DFT results

| compound | space group | theory | result |
|---|---|---|---|
| hexagonal GdCu5 | - | r2SCAN | net magnetic moment μ 1.2 μ_B/atom |
| Ta4WGe3B | No. 63 | PBE | net magnetic moment μ 0.0 μ_B/atom |
| CaPb2I6 | No. 148 | vdW-DF-cx | density 5.45 g cm⁻³ |
| PdPtTe4 | No. 164 | r2SCAN | density 8.84 g cm⁻³; E_compound − E_competing phases 4 meV per atom; cohesive energy (E_coh) 3.52 eV per atom; Fermi-level density of states 0.44 per eV per atom |
| La2MnRuGe2 | No. 129 | r2SCAN | ΔHf -0.7 eV per atom |
| La2Os2Zn | Immm | r2SCAN | net magnetic moment μ 0.0 μ_B/atom |
| RbNdS2 | No. 166 | PBE | ΔHf -1.8 eV per atom |
| ScNi2Al3 | No. 191 | r2SCAN | atomic volume 15 A^3/atom |
| CsRbPaF7 | P2/c | r²SCAN+rVV10 | density 4.68 g cm⁻³; E_compound − E_competing phases 57 meV per atom; cohesive energy (E_coh) 5.22 eV per atom |
| Cs6V2Br5F7 | P4/mmm | r²SCAN+U | atomic volume 27 A^3/atom |
| Bi3AuSe2 | P-3m1 | r²SCAN+D4 | density 9.72 g cm⁻³; E_compound − E_competing phases 45 meV per atom; Fermi-level density of states 0.40 per eV per atom |
| SiNHCl7 | P1 | r²SCAN+rVV10 | ΔHf -0.7 eV per atom |